First-principles data

- Al1 As4 Ga4 P1 (Imm2, no. 44), (100) face, film thickness 6.0 Å: PBEsol+D3 ionization energy 5.2 eV